DFT results

When B2 CuTi is calculated with r2SCAN, the ε2 at 0.5 eV excluding the intraband (Drude) term is 80, the ε2 at 0.75 eV excluding the intraband (Drude) term is 52, the ε2 at 1 eV excluding the intraband (Drude) term is 24, the ε2 at 1.25 eV excluding the intraband (Drude) term is 15, the ε2 at 1.5 eV excluding the intraband (Drude) term is 11 and the ε2 at 2 eV excluding the intraband (Drude) term is 14. We ran r2SCAN on Sr2Pd5Au5 in Pmmm and found that its density of states at the Fermi energy is 0.32 per eV per atom. We ran r2SCAN on CeN5Y4 in I4/m and found that its theoretical electronic band gap is 0.0 eV. We ran r2SCAN+U+rVV10 on CoCs5O5RbZn in Cm and found that its magnetization is 0.11 T.